Simulation summary

Crystal & Case & Theory & Remark & Activation barrier for the back reaction starting from separately adsorbed products [eV] & TS energy vs. gas-phase reactant [eV] \\
\hline
elementary step *Si2H6 → 2 *SiH3 on Mo(110) in the presence of 2.7 preadsorbed N(CH3)2 species per nm² & 1.12 nm² cell & r2SCAN+rVV10//rev-vdW-DF2 & the same calculation in rev-vdW-DF2 missed its lab check on clean surfaces' barriers; only an estimate, as no saddle converged; a reactant or product has no intact minimum & 4.86 & -0.25 \\